Computed values

SrCuZnF6 in C2
functional: DFT-HSE06
theoretical Eg^dir: 4.78 eV

C16H10O4 in P2_1/c
functional: DFT-HSE06
theoretical Eg^dir: 2.56 eV
theoretical band gap with SOC: 2.54 eV

CsLiCaCl4 in P2_1/m
functional: DFT-HSE06
theoretical Eg^dir: 6.51 eV
theoretical band gap with SOC: 6.50 eV

C10H12S3 in C2/m
functional: DFT-HSE06
theoretical Eg^dir: 2.74 eV
theoretical band gap with SOC: 2.70 eV

Li6FeCl8 in I4/mmm
functional: DFT-HSE06
theoretical Eg^dir: 3.93 eV

Y3GeO7 in C222_1
functional: GW (G0W0@r2SCAN)
theoretical Eg^dir: 1.68 eV
energy separation between the spin-up and spin-down valence band maxima: 0.12 eV
CBM splitting between the two spin channels: 4.29 eV
spectral weight of the quasiparticle peak at the VBM: 0.72
quasiparticle renormalization factor Z at the CBM: 0.67

Cs2CdCrBr6 in I4/mmm
functional: DFT-HSE06
theoretical Eg^dir: 2.04 eV

Ba2CoF6 in C2/m
functional: DFT-HSE06
theoretical Eg^dir: 5.01 eV

Pb2NiTeO6 in Fm-3m
functional: DFT-HSE06
theoretical Eg^dir: 3.49 eV
theoretical band gap with SOC: 3.47 eV

Zn2SiO4 in Pnma
functional: DFT-HSE06
theoretical Eg^dir: 4.68 eV
theoretical band gap with SOC: 4.68 eV
experiment: Zn2SiO4 (willemite, R-3): band gap = 5.4 eV

RbNa2CrF8 in P-1
functional: DFT-HSE06
theoretical Eg^dir: 3.35 eV

CsSrRuCl6 in P312
functional: DFT-HSE06
theoretical Eg^dir: 2.25 eV

Na2Ga2GeO6 in C2/m
functional: DFT-HSE06
theoretical Eg^dir: 5.45 eV
theoretical band gap with SOC: 5.15 eV

NiAlCrO4 in P4_1
functional: DFT-HSE06
theoretical Eg^dir: 3.98 eV

Rb2RuF8 in C2/m
functional: DFT-HSE06
theoretical Eg^dir: 3.51 eV

AgAuF7 in Pnma
functional: DFT-HSE06
theoretical Eg^dir: 2.76 eV
theoretical band gap with SOC: 2.66 eV

Rb4At3Br in Cmmm
functional: DFT-HSE06
theoretical Eg^dir: 3.97 eV
theoretical band gap with SOC: 3.12 eV
theoretical SOC-corrected minimum direct gap: 3.12 eV

Te2I in Pnma
functional: DFT-HSE06
theoretical Eg^dir: 0.83 eV
theoretical band gap with SOC: 0.65 eV
theoretical SOC-corrected minimum direct gap: 0.65 eV
experiment: Te2I (phase not stated): band gap = 0.69 eV (single crystal, thermal gap from conductivity, electrical conductivity vs temperature)

NaTl2SbO6 in R3
functional: DFT-HSE06
theoretical Eg^dir: 1.75 eV
theoretical band gap with SOC: 1.71 eV
theoretical SOC-corrected minimum direct gap: 1.72 eV

K3Sm2DyS6 in C2/m
functional: r2SCAN+rVV10
remark: 4f levels left out
theoretical Eg^dir: 2.93 eV

YRuF6 in R-3
functional: DFT-HSE06
theoretical Eg^dir: 2.81 eV

CaAg2GaF8 in P2/m
functional: DFT-HSE06
theoretical Eg^dir: 0.97 eV

KAg2RhF6 in R-3
functional: DFT-r2SCAN
theoretical Eg^dir: 2.29 eV

LaBiS3 in P21/m
functional: DFT-HSE06
theoretical Eg^dir: 1.95 eV
theoretical band gap with SOC: 1.32 eV
theoretical SOC-corrected minimum direct gap: 1.32 eV